With PBEsol on HSE06 geometries, we obtain for Ge on Ga's site next to Mn on Ga's site in wurtzite GaN (P63mc) (charge 0, spin 5/2, about C1 symmetry, nucleus: Ga with 4 N at 1.91 to 1.96 Å, 3.17 Å from the atom with the most spin) a C<sub>Q</sub>(⁶⁹Ga) of -10.5 MHz and a N↑ − N↓ in the atom's Voronoi cell of 0.015 electrons.